Simulation summary

amorphous SiO2 with a surface OH density of 4.1 nm⁻², band of the symmetric C-H stretch of CH2 bonded to C and N (2 modes per cell) at the reacting site before the step O-H* + (O)2Hf(NEtMe)2* → (O)3Hf(NEtMe)* + HNEtMe (earlier: Hf(NEtMe)4 binds at O-H and loses NEtMe as HNEtMe, then the grafted group loses NEtMe as HNEtMe to another O-H), 1.5 nm² cell / rev-vdW-DF2 (remark: such values missed their lab check in r2SCAN+rVV10; one small patch, and a learned potential made the glass) / mean harmonic wavenumber weighted by IR intensity: 2873 cm⁻¹